DFT results

1. Fe₅Ga in No. 65: DFT (r2SCAN) largest atomic magnetic moment 2.82 Bohr magnetons, J_s 2.11 T, modulus of the electron spin polarization P(E_F) 34 %, lowest energy among non-FM spin configurations, referenced to FM 82 meV per magnetic atom
2. CsPt₄Si₄(310) in No. 87: DFT (r2SCAN) work function Φ 3.49 eV
3. Y₃AgCu₂Se₆ in No. 157: DD-r²SCANH with spin-orbit coupling theoretical E_g 2.23 eV
4. KVO₃·H₂O in No. 19: DFT (r2SCAN) modulus of elasticity in shear 16 GPa, E 41 GPa
5. Mg₃₅Mn₄GeO₄₀ in No. 12: r²SCAN+U minimum energy spacing between the highest and second-highest valence bands near the band edge 0.00 eV, splitting between the spin-up and spin-down valence band maxima 0.00 eV
6. CaGeOSe₂(100) in No. 19: r²SCAN+rVV10 E_surf 0.64 J m-2
7. La₃ThTi₂V₂O₁₂ in No. 1: DFT (r2SCAN) average volume per atom 12.4 Å3/atom
8. Ca₆Zr₇Tc(BO₃)₁₄ in No. 148: DFT (r2SCAN) (remark: the magnetic order is undecided) net magnetization 0.07 μ_B/atom